First-principles data

According to LDA, the (110) face of B3 beryllium telluride (9.9 Å film) (remark: doubtful: it includes the strain energy of another functional's geometry) has a surface formation energy of 0.72 J m⁻².
According to r2SCAN+D3(BJ), the (110) face of cubic AgSe in F-43m (19.0 Å film) has a surface formation energy of 0.46 J m⁻².
According to PET-OMAD-S (machine-learned potential), the (11-20) face of trigonal Ga2NP in P3m1 (5.3 Å film) has a surface formation energy of 0.69 J m⁻².
According to GGA-PBEsol, the (110) surface of antifluorite Na2S in Fm-3m (11.6 Å film) (remark: doubtful: it includes the strain energy of another functional's geometry) has a surface formation energy of 0.41 J m⁻².
At the r²SCAN level, the (010) face of monoclinic ZnSnAsP in Cc (4.1 Å film) shows a surface formation energy of 0.61 J m⁻².
According to PET-OMAD-S (machine-learned potential), the (001) face of C49 titanium disilicide (5.4 Å film) has a surface formation energy of 1.94 J m⁻².
According to revPBE, the (110) face of InP (indium monophosphide) (8.3 Å film) (remark: doubtful: it includes the strain energy of another functional's geometry) has a surface formation energy of 0.49 J m⁻². In experiments on it, the surface energy is 0.86 J/m² ((110) face, fracture surface energy).
According to PET-OMat-S (machine-learned potential), the (001) face of orthorhombic TiRuSi in Pnma (10.9 Å film) has a surface formation energy of 2.23 J m⁻².
According to r2SCAN+rVV10, the (010) face of orthorhombic CoPtGeSi in Pmc21 (18.1 Å film) (remark: doubtful: it includes the strain energy of another functional's geometry) has a surface formation energy of 2.18 J m⁻².
According to SevenNet-l3i5+D3(BJ) (machine-learned potential), the (100) face of monoclinic MgGeO3 (magnesium metagermanate) in C2/m (16.0 Å film) has a surface formation energy of 1.02 J m⁻².
According to SevenNet-0 (machine-learned potential), the (110) face of cubic CaH2 (calcium dihydride) in Fm-3m (17.1 Å film) has a surface formation energy of 0.59 J m⁻².
According to r²SCAN, the (010) surface of TaNbAsP in Imm2 (6.8 Å film) (remark: doubtful: it includes the strain energy of another functional's geometry) has a surface formation energy of 2.55 J m⁻².
According to MACE-MPA-0 (machine-learned potential), the (11-20) surface of delafossite YCuO2 in R-3m (7.0 Å film) has a surface formation energy of 0.93 J m⁻².
According to vdW-DF-cx, the (100) face of monoclinic ordered Mg0.8Zn0.2S in C2/m (15.9 Å film) (remark: doubtful: it includes the strain energy of another functional's geometry) has a surface formation energy of 1.52 J m⁻².
According to PET-OMAD-S (machine-learned potential), the (110) face of tetragonal SnSi2 in I41/amd (7.0 Å film) has a surface formation energy of 1.08 J m⁻².
According to GGA-PBEsol, the (110) surface of InAlN2 in I-42d (5.0 Å film) has a surface formation energy of 1.96 J m⁻².
According to EAM (force field), the (110) face of monoclinic TiMo6 in C2/m (8.6 Å film) has a surface formation energy of 2.29 J m⁻².
According to GGA-PBE, the (11-20) surface of Al2O3 in R3m (10.6 Å film) (remark: doubtful: it includes the strain energy of another functional's geometry) has a surface formation energy of 1.44 J m⁻². As measured, Al2O3 (phase not stated) has a mean surface energy of 0.905 J/m² (face).
According to LDA (VWN), the (110) face of B1 hafnium(IV) carbide (4.9 Å film) (remark: doubtful: it includes the strain energy of another functional's geometry) has a surface formation energy of 4.17 J m⁻². As measured, HfC (phase not stated) has a mean surface energy of 2.13 J/m² (1723 K, multiphase equilibrium).
At the GGA-PBEsol level, the (100) face of orthorhombic K2Au3 in Immm (7.3 Å film) shows a surface formation energy of 0.49 J m⁻².
According to GGA-PBEsol, the (110) face of delta′-dititanium nitride (7.3 Å film) has a surface formation energy of 3.02 J m⁻².
At the MACE-MPA-0 (machine-learned potential) level, the (111) face of Pd (palladium) (11.2 Å film) shows a surface formation energy of 1.35 J m⁻². In the lab, Pd (fcc, Fm-3m) shows a mean surface energy of 2.1 J/m².
At the GGA-PBE level, the (001) face of Pt2Mo-type VNi2 (15.0 Å film) shows a surface formation energy of 2.93 J m⁻².
At the PET-MAD-S 1.6 (machine-learned potential) level, the (100) face of tetragonal BTaO4 in I41/amd (9.3 Å film) shows a surface formation energy of 1.47 J m⁻².
According to GGA-PBEsol, the (110) face of rock-salt zirconium(III) nitride (4.9 Å film) (remark: doubtful: it includes the strain energy of another functional's geometry) has a surface formation energy of 2.97 J m⁻².
According to MACE-MPA-0 (machine-learned potential), the (010) face of orthorhombic SiO2 (silicon(IV) oxide) in Pna21 (7.1 Å film) has a surface formation energy of 1.89 J m⁻². In the lab, SiO2 (amorphous) shows a mean surface energy of 0.259 J/m² (296 K, surface enthalpy, dried precipitated silica gel, heat of solution calorimetry).
At the GGA-PBE level, the (100) face of orthorhombic Cr3B4 in Immm (7.2 Å film) (remark: doubtful: it includes the strain energy of another functional's geometry) shows a surface formation energy of 3.69 J m⁻².
At the r2SCAN+D3(BJ) level, the (11-20) face of rhombohedral LuGaO3 in R3c (10.8 Å film) (remark: doubtful: it includes the strain energy of another functional's geometry) shows a surface formation energy of 1.59 J m⁻².
According to r2SCAN+rVV10, the (001) face of monoclinic HfMoN2O2 in C2/m (13.0 Å film) (remark: doubtful: it includes the strain energy of another functional's geometry) has a surface formation energy of 0.81 J m⁻².
According to GGA-PBE, the (111) face of bcc elemental tantalum (3.8 Å film) has a surface formation energy of 2.64 J m⁻². When Ta (bcc, Im-3m) is measured, the mean surface energy is 2.8 J/m².
According to MEAM (force field), the (100) face of orthorhombic CoNi2Al3 in Cmmm (6.1 Å film) has a surface formation energy of 1.65 J m⁻².
According to EAM (force field), the (10-10) face of rhombohedral Co3Cu3Al2 in R-3m (4.7 Å film) has a surface formation energy of 1.63 J m⁻².